Computed values

ruthenium monosilicide (space group Pm-3m, #221) / PBEsol on rescaled r²SCAN geometries (remark: not checked against measurements) / area-normalized bulk ballistic conductance G_bal/A along [100] at 300 K: 0.455 ×10¹⁵ S/m²
Br loss from FeOBr⁺ to give FeO⁺ in the gas phase / ωB97M-V//ωB97X-D3(BJ) (remark: not checked against measurements; the double hybrid and the other functionals disagree) / energy of dissociation at 0 K: 1.67 eV